DFT results

Formula, Symmetry, Functional, Small-sphere absorption in water over the 400–700 nm range [μm²/μm³], Small-sphere absorption in water over the 700–1350 nm range [μm²/μm³]
TiMn2Fe, F-43m, r2SCAN, 12, 2.7